DFT-HSE06 run on diamond cubic silicon, vanadium interstitial, charge +2, spin 3/2, about Td symmetry, nucleus: Si with 4 Si at 2.34 to 2.42 Å and 1 V at 2.48 Å, 2.48 Å from the atom with the most spin, mean of 4 alike (remark: the isotropic part lacks core polarization) finished: isotropic ²⁹Si hyperfine coupling a = 16.7 MHz, axial ²⁹Si hyperfine coupling b (A∥ = a + 2b) = 0.01 MHz